When Ta$_{3}$ZrB$_{4}$ (Pmm2) is calculated with GGA-PBEsol (remark: without LO-TO splitting), the highest Γ-point phonon frequency is 660 cm-1.
When L12 SnPt$_{3}$ (Pm-3m) (under biaxial strain of +0.5% in the (111) plane) is calculated with HSE (remark: without LO-TO splitting), the highest Γ-point phonon frequency is 173 cm-1.
When Sn$_{2}$PbZnP$_{3}$Sb (P1) (under biaxial strain of -0.5% in the (100) plane) is calculated with PET-OMAD-S (machine-learned potential) (remark: without LO-TO splitting), the highest Γ-point phonon frequency is 327 cm-1.
We ran GGA-PBEsol on IrRbS$_{2}$ (R3m) (remark: without LO-TO splitting) and found that its highest Γ-point phonon frequency is 343 cm-1.